First-principles data

rutile TiO₂ (P4₂/mnm, No. 136), Ti-site Tc, N↑ − N↓ equivalent to 2 μB at q = -1 and 3 μB at q = -2 by DFT-HSE06 (remark: depends on the cell's size) => transition level above valence band (-1/-2) 3.06 eV, transition level below conduction band (-1/-2) 0.36 eV
tetragonal SrTiO₃, Ti-site Ni, N↑ − N↓ equivalent to 0 μB at q = 0 and 1 μB at q = -1 by HISS + one-dimensional multiphonon theory with HSE06 coupling (remark: one charge is never the lowest (negative U); the carrier changes its orbital on the way; depends on the cell's size; may include a distortion of the host itself; other routes probably dominate; such values missed their lab check badly, and real capture can be far faster) => direct multiphonon capture cross-section at 300 K (hole capture at charge -1) 7.1e-16 cm²
polar orthorhombic ZrO₂ (space group 29) with cation-site In at 6.25% and compensating O vacancies on 1.56% of the O sublattice, (111) film under 0% biaxial strain, one quasirandom Zr₃₀In₂O₆₃ supercell, lowest of the unconstrained polarization-reversal paths found, 32 f.u. reversed by r²SCAN+rVV10 => volume per cation site (at the transition state) 34.00 Å³, calculated band gap (at the transition state) 3.9 eV
SiO₂/Si(001) (model 3), O atom (bonded to 2 Si at 1.60 Å with an angle of 156°; 3.2 Å from the defect's centre; 4.6 Å into the amorphous SiO2 from the other interface) at an O dangling bond (backed by one Si) with Cl in place of the O (charge 0; 5.5 Å into the amorphous SiO2 from the interface) in a stack by r²SCAN ΔSCF on HSE06 geometries (remark: atoms' shifts narrowly missed their lab check; one small model of the interface) => core-level O 1s binding-energy shift (relative to the mean line inside the amorphous SiO2 without the defect) -0.12 eV
the gas-phase protolysis Sn(CH3)3I + HI → Sn(CH3)2I2 + CH4 by ωB97M-V//ωB97X-D3(BJ) => Eckart tunneling factor at the highest transition state (100 °C) 2.7, Eckart tunneling factor at the highest transition state (200 °C) 1.8, Eckart tunneling factor at the highest transition state (300 °C) 1.5, Eckart tunneling factor at the highest transition state (400 °C) 1.3
Σ5 (310)[001] symmetric tilt coincidence-site-lattice boundary in CsCl-type RhAl with Zr occupying the Rh site, one impurity atom per 0.84 nm² by RPBE (remark: not checked against measurements) => Rice-Wang change in the work of separation per solute atom (negative if embrittling) (solute at its most stable site on either fracture surface) -0.08 eV
monoclinic ZrO2 (P21/c), Ga on Zr's site, net spin 2 μB at charge +1 and 1 μB at charge 0, in a metastable form at charge 0 by HSE06 + one-dimensional multiphonon theory (remark: the same atoms are lower as another defect; the carrier changes its orbital on the way; the host also self-traps holes; from an extrapolated curve; such values missed their lab check badly, and real capture can be far faster) => direct multiphonon capture cross-section at 300 K (hole capture at charge 0) 1.9e-15 cm², direct multiphonon capture cross-section at 150 K (hole capture at charge 0) 6.4e-16 cm², direct multiphonon capture cross-section at 450 K (hole capture at charge 0) 3.2e-15 cm², direct multiphonon capture coefficient at 300 K (hole capture at charge 0) 1.2e-08 cm³/s, activation energy of the capture cross-section near 300 K (hole capture at charge 0) 0.04 eV
interstitial F in amorphous Ga-Zn oxide (Ga:Zn = 2:1), at a site where it rests at charge -1 as a fluoride ion, with F bonded to Zn at 1.87 Å, Zn at 2.02 Å, Fermi level at the conduction band minimum, against ½F2 by HSE06 (relaxed in HSE06) (remark: a learned potential made the glass; not checked against measurements; one site in one model; includes a lasting rearrangement of the glass) => formation energy (charge -1) -4.46 eV
(2×1)-reconstructed Si₀.₅Ge₀.₅(100) surface with each dimer atom terminated by one fluorine atom, etch step (*Ge)(*Si)(*SiF)GeF + HF(g) → (*Si)(*SiF)GeF2 + *GeH (HF breaking the Ge-Ge back bond), at the Ge initially bonded to F (1.75 Å), Si (2.40 Å), Si (2.47 Å) and Ge (2.43 Å), breaking its 2.43 Å bond, 1.22 nm² cell by RPBE//r²SCAN+rVV10 (remark: r2SCAN+rVV10 missed its lab check on barriers; one random arrangement of the alloy) => activation barrier (from the adsorbed state) 1.76 eV, transition-state energy (relative to the separated reactants) 1.63 eV, reverse barrier 0.92 eV
pristine molybdenum (110) substrate, C atom (bonded to H, 2 C and Mg; one of 2 alike) of intact adsorbed MgCp2, areal coverage of 0.89 per square nanometer by PBEsol ΔSCF on r²SCAN+rVV10 geometries (remark: not checked against measurements; partly dissociated, with a bond stretched by over 18%) => core-level C 1s binding-energy shift (relative to C bonded to H, 2 C and Mg in gaseous MgCp2, after adding the adsorbate-free surface's work function) -0.69 eV
aqueous [Co(C3H4N2)2(OH)(H2O)3]⁺, octahedral, quartet, ligand bound by 2 ring N, protonated at ring N ×2; ligand, in any protonation state: pyrazole by B3LYP-D4/C-PCM with no outer waters => bond length from Co to the ligand's ring N 2.121 Å, bond length from Co to hydroxide 1.979 Å, shortest bond length from Co to water 2.227 Å, longest bond length from Co to water 2.232 Å
SiMe3(NMe2) adsorbed on bare WC(0001), ending in W, molecular adsorption, coverage 1.14 nm⁻² by r²SCAN+rVV10 (remark: this method missed its lab check; at best metastable, as a reacted form is lower in r2SCAN+rVV10) => adsorption energy (negative if bound) -1.31 eV
tantalum silicide Ta₂Si (I4/mcm, No. 140), suspended 0.63 nm diameter [100]-oriented nanowire, modeled as a periodic Ta₈Si₄ cell of 12 atoms by PBEsol on rescaled r²SCAN geometries (remark: not checked against measurements) => excess energy over the bulk crystal (0 K) 1.893 eV/atom, excess energy per nominal surface area (0 K) 3.01 J/m²
the reaction IrCl3* → IrCl2* + Cl* on Ir(111) precovered with 21.3 B per nm², 1.03 nm² cell by harmonic transition-state theory on rev-vdW-DF2 (remark: this method missed its lab check on clean surfaces' barriers; the barrier may be too high, as the path starts above the reactants' lowest state; the saddle has no imaginary mode on a rigid slab; the surface itself rearranges; the search may have missed a lower arrangement of the layer; may be too fast, as any rise to the separated fragments isn't counted) => log10 of the reaction probability per collision from the gas (300 °C) 0.0
amorphous indium gallium zinc oxide with an atomic ratio of In:Ga:Zn = 2:3:1, O atom (bonded to 1 In, 1 Ga and 1 Zn; 2.77 Å from the defect) at an O vacancy holding two H (charge 0; as two H on metals; the missing O was bonded to 1 In and 2 Ga; nearest metals Ga at 2.0 Å, In at 2.1 Å, Ga at 2.5 Å, In at 3.0 Å and Ga at 3.4 Å) by DFT-r2SCAN (remark: not checked against measurements; a learned potential made the glass; with the core hole its sign may differ) => initial-state O 1s binding-energy shift (relative to its element's mean in the defect-free film) -0.48 eV, initial-state O 1s binding-energy shift (relative to the same atom without the defect) -0.23 eV
HF₂⁻-induced Ge-H bond rupture in the GeH(SiH₃)₂-H cluster of SiGe, with NH₄⁺, in water, with 3 extra waters treated explicitly, 1 mol L⁻¹ preassembled etchant, direct pathway involving no adduct by B3LYP-D4/C-PCM (remark: this method missed its lab check; ωB97M-V's barriers for Ge and SiGe are far above those from measured etch rates) => Gibbs energy rise at 25 °C (between the two points that set ωB97M-V's barrier) 134.8 kJ/mol